First-principles data

| formula | space group | system | functional | remark | result |
|---|---|---|---|---|---|
| amorphous 2:1:1 indium-gallium-zinc oxide | - | O atom (bonded to 1 Ga and 3 Zn at 1.88 to 2.20 Å), pristine, quenched model 4 | HSE06 on r2SCAN geometries | such values missed their lab check; a learned potential made the glass | NQCC C_Q for ¹⁷O 3.60 MHz |
| gaseous GeH2Et2 | - | name: diethylgermane | r2SCAN-D4//ωB97X-D3(BJ) | not checked against measurements | vertical ionization energy 9.49 eV; first adiabatic ionization energy 8.72 eV |
| AlSb | F-43m | interstitial H, charge -1 | DFT (PBEsol) | - | distance from H to each of its 2nd to 5th closest Sb neighbours 3.15 Å; radial force constant kr between H and each of the 2nd to 5th closest neighbouring Sb atoms 0.6 eV/Å²; distance between H and its 6th closest Sb neighbour 3.43 Å; k_stretch(H–Sb) for the 6th nearest Sb 0.1 eV/Å² |
| loss of one Br atom from adsorbed SiBr₃CH₃ to the Mo(110) surface, leaving SiBr₂CH₃* and Br* | - | - | RPBE//rev-vdW-DF2 | further bonds break past the saddle; the reactant is unbound in this method, so this means little | activation energy (Ea) relative to the adsorbed reactant state 0.05 eV |
| gas-phase dissociation Fe(CO)3(NCMe) → Fe(CO)2(NCMe) + CO | - | NCMe: acetonitrile | B2GP-PLYP-D3(BJ)//ωB97X-D3(BJ) | not checked against measurements; spin-contaminated; a ground state's spin is unsure; an electronic state is unsure | ΔE_diss(0 K) 1.98 eV |
| aq. reaction producing NH₃ + GeCl(OH)₃ from HCl + Ge(OH)₃(NH₂) | - | 1 M undissociated species in pure water, implicit solvent only | r2SCAN-D4/SMD//B3LYP-D4 | checked against only a few measurements | Gibbs free energy change for the reaction at 25 °C -53.7 kJ/mol |
| amorphous Ga-Zn mixed oxide with a molar Ga-to-Zn ratio of 1:1 | - | Zn atom (neighbours O at 1.92, 1.96, 2.00 and 2.16 Å; nearest metal Ga at 2.84 Å), pristine, quenched model 1 | LAK ΔSCF on r2SCAN geometries | not checked against measurements; a learned potential made the glass | ΔBE(Zn 2p) relative to the Zn mean in the defect-free film 0.34 eV |
| HfZrO4 | Pc | vacancy of O next to a vacancy of Zr, an ordered alloy, in its lowest form at each charge | HSEsol | not checked against measurements | (2−/3−) defect level above the top of the valence band 5.04 eV; pressure coefficient of ε(-2/-3) − EV 5 meV/GPa; shift per unit pressure of the (-2/-3) trap depth measured from the conduction band edge, EC − ET 9 meV/GPa |